Compound  Space group  Case  Theory  Calculated band gap [eV]  expt.
Hf₂InC  R3m  (112̄0) surface plane, slab thickness = 6.6 Å  r²SCAN+SOC  0.00  bulk Hf2InC (211 MAX phase, P63/mmc): band gap 0 eV (a metal, no gap)
MoCr₈  -  (101)-oriented film, t_film ≈ 8 Å, surface ∥ parent {310}_cubic, outermost Cr → W  HSE06 hybrid DFT  0.00  -
Rb₂Cd₂SSe₂  C2/m  (110) surface plane, slab thickness = 12.2 Å  HISS  2.88  -
Rh4Co  I4/m  (110) surface, 8.3 Å film  HISS  0.00  -